DFT results

Compound & Symmetry & Case & Functional & Lowest ω_opt(Γ) (< 0 if imaginary) [cm⁻¹] \\
\hline
ScRh₂Cu intermetallic & P4/mmm, no. 123 & - & BEEF-vdW & 122.8 \\
A15 wolfram & - & +1.5% biaxial strain in (001), no Poisson relaxation & r²SCAN & 93.68 \\